Calculated properties

## bare β-Si3N4(0001), surface N atom (bonded to 2 Si, and to Al of the adsorbate; 0.3 Å below the adsorbate-free surface's top heavy atom) beside intact adsorbed AlMe2Cl, coverage 0.67 per nm²
PBEsol ΔSCF on r2SCAN+rVV10 geometries results
remark: its lab check passed, but had no case like this; the surface is metastable, as it has a lower form; at best metastable, as a reacted form is lower
EB(N 1s) (adsorbate-free surface E_vac = 0, calibrated to one experimental line): 403.16 eV
N 1s BE shift from the substrate signal: 0.35 eV

## TMS-functionalized α-cristobalite SiO2(101) with 2.4 O-TMS and 2.4 OH per nm², N atom (in F2N; bonded to 2 F, and to C of the surface) of reacted NF3 (split into CH3F2N (with CH3 from the slab, with no bond to the surface) and F (on Si)), coverage 0.61 per nm²
r2SCAN ΔSCF on r2SCAN+rVV10 geometries results
remark: its lab check passed, but had no case like this; one of several forms of this termination; other products may be lower; less sure, as electrons probably drifted into a level that the hole pulls down
EB(N 1s) (adsorbate-free surface E_vac = 0, calibrated to one experimental line): 408.81 eV